Calculated properties

BaCa3Pd (space group I4mm), Ni substituting for Pd, 1 in 5 by r²SCAN -> ΔE_sub 1.51 eV
Ba2H6LiNa (space group P4/mmm, No. 123), Cd-for-Na substitution (Cd(Na)), 1 in 4 by r2SCAN+D3(BJ) (remark: doubtful: it includes the strain energy of another functional's geometry) -> ΔE_sub 1.80 eV
PdSe6Ta2 (space group C2/m, No. 12), S-for-Se substitution (S(Se)) (site 2 of 3), 1 in 18 by r2SCAN+D3(BJ) -> ΔE_sub -0.42 eV
Cu11In9 (space group P2/m, No. 10), Zn-for-In substitution (Zn(In)) (site 1 of 5), 1 in 18 by MACE-MPA-0 (machine-learned potential) -> ΔE_sub -0.30 eV
GaMgPd2 (space group P63/mmc, No. 194), Sn-for-Ga substitution (Sn(Ga)), 1 in 8 by optPBE-vdW (remark: doubtful: it includes the strain energy of another functional's geometry) -> ΔE_sub 0.37 eV
LiNbO2 (space group P63/mmc, No. 194), Pb-for-Nb substitution (Pb(Nb)), 1 in 8 by r²SCAN -> ΔE_sub 7.90 eV
Cd3ClI2Sb (space group Pm, No. 6), Se-for-I substitution (Se(I)) (2-fold site), 1 in 8 by r2SCAN+D4 (remark: doubtful: it includes the strain energy of another functional's geometry) -> ΔE_sub 1.33 eV
WGe2 (space group I4/mmm), Bi substituting for W, 1 in 9 by HSE (remark: doubtful: it includes the strain energy of another functional's geometry) -> ΔE_sub 5.05 eV
Cu3Au-type Pt3Ti, Fe-for-Pt substitution (Fe(Pt)), 1 in 24 by GGA-PBEsol -> ΔE_sub 0.58 eV
TaCrGaC (space group P-6m2), Zr substituting for Ta, 1 in 8 by GGA-PBEsol -> ΔE_sub -0.18 eV
Pd3Pt2 (space group I4/mmm, No. 139), Au-for-Pd substitution (Au(Pd)) (next to 8 Pd and 4 Pt), 1 in 15 by r²SCAN -> ΔE_sub -0.02 eV
Mo7V (space group P4/mmm, No. 123), W-for-Mo substitution (W(Mo)) (site 2 of 4), 1 in 28 by GGA-PBEsol -> ΔE_sub -0.02 eV
AsYZr (space group P4/nmm, No. 129), Bi-for-As substitution (Bi(As)), 1 in 8 by SG4 -> ΔE_sub 1.46 eV
As7BGa5In (space group R3m, No. 160), Cd-for-In substitution (Cd(In)), 1 in 4 by PET-OMat-S (machine-learned potential) -> ΔE_sub 0.46 eV
Ag2Cu2S4Ti (space group I-42m, No. 121), Sc-for-Ti substitution (Sc(Ti)), 1 in 4 by HSE (remark: doubtful: it includes the strain energy of another functional's geometry) -> ΔE_sub 0.85 eV
BaGa3Mn (space group P4/mmm, No. 123), Zn-for-Ga substitution (Zn(Ga)), 1 in 18 by GGA-PBEsol (remark: doubtful) -> ΔE_sub 0.84 eV